DFT results

Crystal  Method  Remark  Migration energy of the Au–vacancy pair on Cu sites [eV]
lattice diffusion of Au in fcc Cu  GGA-PBEsol  the same calculation in r2SCAN missed its lab check  0.83